DFT results

crystal, symmetry, case, method, calculated band gap [eV]
Hf₂TaS₃Se₃, P3m1, "-3.6% biaxial strain in the (0001) plane, other dimensions held", r²SCAN+rVV10, 0.00